Computed values

## Si(111), with one H on each top Si atom, etch step (*Si)3SiBr + HBr(g) → (*Si)2SiBr2 + *SiH (HBr breaking the Si-Si back bond), 1.15 nm² cell
RPBE//r²SCAN+rVV10 results
remark: not checked against measurements
reactant adsorption energy (negative if bound): 0.03 eV

## α-cristobalite SiO2(101) with single silanols (one OH per surface Si) at 4.9 per nm², reaction O-Hf(NEtMe)3* + iPrOH → O-Hf(NEtMe)2(OiPr)* + HNEtMe (co-reactant's ligand exchange; following O-H* + Hf(NEtMe)4 → O-Hf(NEtMe)3* + HNEtMe; the grafted Hf is bonded to one O and one OH of the surface), surface supercell of 1.63 nm²
RPBE//r²SCAN+rVV10 results
remark: not checked against measurements
adsorption energy before reaction (negative if bound): -0.16 eV
reaction energy after desorption of the gaseous product, relative to the separated reactants: -0.99 eV
energy change from the separated reactants to the separated products, at the energetically preferred site found: -0.96 eV
energy change from separated reactants to products still adsorbed on the surface: -0.04 eV
E_des (product): -0.95 eV